Compound & Symmetry & Case & Theory & Surface energy γ [J/m2] \\
\hline
(110)-oriented BaSrBiCl surface & P4/mmm & 13.2 Å thin film & PET-OMat-S (machine-learned potential) & 0.19 \\